We ran r²SCAN+rVV10 on monoclinic In₂S₃ in #9 and found that its energy separation ΔE to the next valence band is 0.12 eV.
When IBr in Cmcm is calculated with r²SCAN+rVV10, the energy separation ΔE to the next valence band is 0.00 eV.
We ran r²SCAN+rVV10 on tetragonal AcBiLaN in #129 and found that its energy separation ΔE to the next valence band is 0.02 eV.
When CsIr(SO4)2 in C2/m is calculated with r2SCAN, the energy separation ΔE to the next valence band is 0.29 eV.
We ran r2SCAN on Ca2CeHfAs4 in P2/m and found that its energy separation ΔE to the next valence band is 0.00 eV.
We ran r2SCAN on orthorhombic Ca₃GaN₃ in #63 and found that its energy separation ΔE to the next valence band is 0.08 eV.
When rhombohedral CsPaSb₂ in #166 is calculated with r²SCAN+rVV10, the energy separation ΔE to the next valence band is 0.00 eV.
We ran r²SCAN+rVV10 on cubic Fr₂Te in #225 and found that its energy separation ΔE to the next valence band is 0.00 eV.